Simulation summary

Q: What does ωB97M-V//ωB97X-D3(BJ) give for the gas-phase dissociative ionization e⁻ + SeBr(NH2) → Se(NH2)⁺ + Br + 2 e⁻ (remark: not checked against measurements; spin-contaminated)?
A: The E$_{th}$ (thermochemical, 0 K) is 10.53 eV.

Task: estimate the B2GP-PLYP-D3(BJ)//ωB97X-D3(BJ) result for the process ReO$_{2}$Br(g) + e⁻ → ReO$_{2}$(g) + Br⁺(g) + 2e⁻ (remark: not checked against measurements).
Answer: E$_{th}$ (thermochemical, 0 K) 16.05 eV

Task: estimate the B2GP-PLYP-D3(BJ)//ωB97X-D3(BJ) result for dissociative ionization of gaseous FeF$_{2}$(CO)$_{2}$ by electron impact to give FeF$_{2}$(CO) + CO⁺ + 2 e⁻ (remark: not checked against measurements).
Answer: E$_{th}$ (thermochemical, 0 K) 14.48 eV

Q: What does ωB97M-V//ωB97X-D3(BJ) give for the gas-phase dissociative electron attachment e⁻ + SiCl2(OSiH3) → SiCl(OSiH3) + Cl⁻ (remark: not checked against measurements)?
A: The E$_{th}$ (thermochemical, 0 K) is -0.96 eV.

Q: What does r²SCAN-D4//ωB97X-D3(BJ) give for the process HOBr(g) + e⁻ → BrO(g) + H⁺(g) + 2e⁻ (remark: not checked against measurements)?
A: The E$_{th}$ (thermochemical, 0 K) is 17.48 eV.

Q: What does ωB97M-V//ωB97X-D3(BJ) give for the gas-phase dissociative ionization e⁻ + InF3(PMe3) → InF3 + PMe3⁺ + 2 e⁻ (remark: not checked against measurements)?
A: The E$_{th}$ (thermochemical, 0 K) is 9.40 eV.

Q: What does ωB97M-V//ωB97X-D3(BJ) give for the gas-phase ion-pair formation e⁻ + GaMe(OH)2 → GaMe(OH)⁺ + OH⁻ + e⁻ (remark: not checked against measurements)?
A: The E$_{th}$ (thermochemical, 0 K) is 9.44 eV.

Q: What does r²SCAN-D4//ωB97X-D3(BJ) give for the gas-phase DEA channel GaH$_{2}$(OH$_{2}$) + e⁻ → GaH$_{2}$⁻ + H$_{2}$O (remark: not checked against measurements)?
A: The E$_{th}$ (thermochemical, 0 K) is -0.67 eV.

Task: estimate the B2GP-PLYP-D3(BJ)//ωB97X-D3(BJ) result for the gas-phase DEA channel Os(OH)$_{3}$ + e⁻ → Os(OH)$_{2}$⁻ + OH (remark: not checked against measurements).
Answer: E$_{th}$ (thermochemical, 0 K) 1.98 eV

Task: estimate the r²SCAN-D4//ωB97X-D3(BJ) result for the gas-phase ion-pair formation e⁻ + SiMe2(vinyl) → SiMe(vinyl)⁺ + CH3⁻ + e⁻ (remark: not checked against measurements).
Answer: E$_{th}$ (thermochemical, 0 K) 10.33 eV

Task: estimate the r²SCAN-D4//ωB97X-D3(BJ) result for the gas-phase ion-pair formation e⁻ + SiH(OEt)2 → SiH(OEt)⁻ + OEt⁺ (rearranged) + e⁻ (remark: not checked against measurements).
Answer: E$_{th}$ (thermochemical, 0 K) 9.24 eV

Q: What does CCSD(T)//ωB97X-D3(BJ) give for the gas-phase dissociative ionization e⁻ + VO2Cl → VO2 + Cl⁺ + 2 e⁻ (remark: not checked against measurements; some of this molecule's thresholds have a large triples correction)?
A: The E$_{th}$ (thermochemical, 0 K) is 17.44 eV.

Task: estimate the PBE0-D3(BJ)//ωB97X-D3(BJ) result for the gas-phase dissociative ionization e⁻ + GaH2(SMe) → GaH2⁺ + SMe + 2 e⁻ (remark: not checked against measurements).
Answer: E$_{th}$ (thermochemical, 0 K) 10.53 eV

Task: estimate the r²SCAN-D4//ωB97X-D3(BJ) result for the gas-phase dissociative electron attachment e⁻ + WO2(OiPr)2 → WO2(OiPr) + OiPr⁻ (remark: not checked against measurements).
Answer: E$_{th}$ (thermochemical, 0 K) 3.04 eV

Task: estimate the r²SCAN-D4//ωB97X-D3(BJ) result for the loss of F⁻ from SiF$_{3}$ on gas-phase electron attachment to leave neutral SiF$_{2}$ (remark: not checked against measurements).
Answer: E$_{th}$ (thermochemical, 0 K) 1.50 eV

Q: What does ωB97M-V//ωB97X-D3(BJ) give for the gas-phase dissociative ionization e⁻ + SbMe2(NHMe) → SbMe(NHMe) + CH3⁺ + 2 e⁻ (remark: not checked against measurements)?
A: The E$_{th}$ (thermochemical, 0 K) is 12.19 eV.